Computed values

compound & space group & system & method & remark & result \\
\hline
HfPd$_{5}$ (010) surface & C2/m & - & r2SCAN+rVV10 & - & surface energy σ 2.08 J/m2 \\
Sc$_{11}$W$_{12}$MoO$_{48}$ & P2/m & - & r2SCANh & - & theoretical band-gap energy 1.17 eV \\
Hf$_{3}$ZrO (001) surface & Cm & - & r2SCAN & - & NH$_{3}$ adsorption energy ΔE$_{ads}$ in the molecular state from r2SCAN -1.12 eV \\
Ba$_{4}$Sb$_{2}$O & I4mm & neutral barium vacancy & r2SCAN+rVV10 & - & change in net magnetic moment per vacancy 0.00 Bohr magnetons \\
Nb3AlC2 & P63/mmc & dilute As solute & r2SCAN & - & solution energy of As -0.08 eV; solution energy of As referenced to its chemical potential at saturation 1.09 eV; lattice volume change per dissolved arsenic atom -2.3 Å3 \\
thoreaulite (SnTa$_{2}$O$_{6}$) & - & tin vacancy & r2SCAN, against HSE06's band edges & - & deepest defect level measured from the nearest band edge 0.70 eV \\
2H-SiC & P63mc & interstitial Au & r2SCAN, against HSE06's band edges & - & donor energy level below the bottom of the conduction band 1.21 eV; acceptor ionization energy ΔE$_{A}$ from the valence band edge 2.52 eV; deepest defect level measured from the nearest band edge 1.21 eV \\
Ga2MoO6 & P42/mnm & (001) surface, on: cation & r2SCAN+rVV10 & with the H2O split & adsorption energy of H$_{2}$O at a cation site -1.64 eV; adsorption energy difference (CO minus H$_{2}$O) at a metal or metalloid cation site 1.03 eV \\
CsPrS$_{2}$ & R$\bar{3}$m & - & r2SCAN & 4f moments left out & net magnetic moment μ 0.00 μB/atom \\
SrCaCrNbO6 & Pc & - & r2SCAN & - & net magnetic moment μ 0.00 μB/atom \\
MgTiNi & P4/nmm & - & r2SCAN & - & G-modulus 43 GPa; Young modulus 110 GPa \\
monoclinic RbEuAsSe3 & P21/c, no. 14 & (111) slab & r2SCAN+rVV10 & - & surface energy σ 0.37 J/m2 \\
rock-salt ZrB & Fm-3m & - & r2SCAN & - & formation energy from the elements -0.44 eV atom⁻¹ \\
MnNi$_{5}$P (001) surface & P4/mmm & - & r2SCAN & - & r2SCAN-calculated hydrogen adsorption energy ΔE_H -0.59 eV; r2SCAN-calculated oxygen adsorption energy ΔE_O -0.02 eV; hydrogen adsorption energy minus oxygen adsorption energy with the r2SCAN meta-GGA functional -0.57 eV \\
URh2Sn & Pnma & - & r2SCAN & - & G-modulus 39 GPa; Young modulus 109 GPa \\
Hg$_{2}$AuAlSe$_{4}$ & I$\bar{4}$2m & - & r2SCANh & - & net magnetic moment μ 0.00 μB/atom \\
PbZn$_{4}$Ti$_{5}$O$_{16}$ & Cm & - & r2SCANh & - & formation energy from the elements -2.49 eV atom⁻¹ \\
Sb3O2Se3 & I4/mmm & - & HSE06 & - & theoretical band-gap energy 0.06 eV \\
inverse trirutile Cr$_{2}$WO$_{6}$ & P4$_{2}$/mnm & neutral tungsten vacancy, W-rich & r2SCAN & - & E$_{f}$ 10.78 eV \\
Mg$_{3}$Cd$_{2}$In$_{6}$ & P$\bar{1}$ & - & r2SCAN+rVV10 & - & theoretical density 6.40 g/cm^3; signed distance to the hull of all other phases (positive above) 35 meV atom⁻¹; cohesion energy 2.23 eV atom⁻¹; DOS(E$_{F}$) 0.36 per eV per atom \\
Zr$_{8}$N$_{7}$ & C2/m & oxygen interstitial defect & r2SCAN & - & O–host binding energy for a single guest atom 4.93 eV; relaxation volume of one O interstitial -0.1 Å3; O-induced change in net cell magnetic moment (one atom added) 0.00 Bohr magnetons \\
Ag2Ga2Se3S & C2 & As on Se's site & the study of a defect (r2SCAN, against HSE06's band edges) & - & E$_{form}$ (mid-gap Fermi level, growth conditions favoring the defect) 0.88 eV \\
La$_{5}$Te$_{3}$ & Pnma & - & r2SCAN & - & theoretical density 6.90 g/cm^3; signed distance to the hull of all other phases (positive above) 70 meV atom⁻¹; cohesion energy 4.61 eV atom⁻¹; DOS(E$_{F}$) 0.76 per eV per atom \\
InGeTe3 & R-3 & - & r2SCAN+rVV10 & - & V/N 31.8 A^3/atom \\